Computed values

According to HSE06, C₆H₈Br₂HgN₂ [P-1] has a calculated least direct gap of 3.86 eV, a calculated band gap with spin-orbit coupling of 3.78 eV and a calculated least direct gap with spin-orbit coupling of 3.83 eV.